Computed values

We ran r²SCAN on cubic CuInRb2Cl6 (Fm-3m, #225) (-2.4% biaxial strain parallel to (001)) and found that its ΔE vs. the undeformed cell is 4.658 meV per atom and its ⟨σ∥⟩ (tension positive) is -1.362 GPa.
We ran PET-OMat-S (machine-learned potential) on tetragonal Al2TiLa3O9 (P4/mmm, #123) (uniaxial strain ∥ [110]: +1%) and found that its ΔE vs. the undeformed cell is 0.968 meV per atom and its longitudinal stress in uniaxial tension (+) or compression (−) is 2.675 GPa.
When tetragonal TaP (I41md, #109) (under uniaxial strain of -4.5% in the [100] direction, other dimensions fixed) is calculated with r²SCAN, the ΔE vs. the undeformed cell is 40.73 meV per atom and the longitudinal stress in uniaxial tension (+) or compression (−) is -19.04 GPa.
When monoclinic ordered Hf0.5Ti0.5I4 (P2, #3) (uniaxial strain ∥ [100]: +1%) is calculated with PET-OMAD-S+D3(BJ) (machine-learned potential), the ΔE vs. the undeformed cell is 0.437 meV per atom and the longitudinal stress in uniaxial tension (+) or compression (−) is 0.417 GPa.
When Fe6CoNi5 (P4/mmm) (+3% biaxial strain in the (001) plane, other dimensions held) is calculated with MEAM (force field), the ΔE vs. the undeformed cell is 24.25 meV per atom and the ⟨σ∥⟩ (tension positive) is 10.35 GPa.
When Pb2ZrTiO6 (Pmm2) (-4.5% uniaxial strain along [010]) is calculated with GGA-PBEsol, the ΔE vs. the undeformed cell is 13.75 meV per atom and the longitudinal stress in uniaxial tension (+) or compression (−) is -6.258 GPa.
When SnSi11 (C222) (+1.5% biaxial strain in the (001) plane) is calculated with PET-MAD-S 1.6 (machine-learned potential), the ΔE vs. the undeformed cell is 3.933 meV per atom and the ⟨σ∥⟩ (tension positive) is 2.559 GPa.
When rhombohedral TaHf4C5 (R-3m, #166) (+2% biaxial strain parallel to (10-10)) is calculated with PET-OMAD-S (machine-learned potential), the ΔE vs. the undeformed cell is 14.18 meV per atom and the ⟨σ∥⟩ (tension positive) is 9.471 GPa.